the originally clean (10-10) surface of β-Si3N4 after replacement of 2 N with 3 O per site at a site density of 1.5 nm⁻² (1.32 nm^2 surface supercell) was studied in r2SCAN+rVV10 (remark: a rebuilt layer, which a real surface needn't reach; from a provisional projection), where its mean ICOHP of the intact back bonds to N before the modification (surface Si bonded to 1 O of the added atoms) equals -7.81 eV and its mean ICOHP of the intact back bonds to N after the modification (surface Si bonded to 1 O of the added atoms) equals -8.05 eV.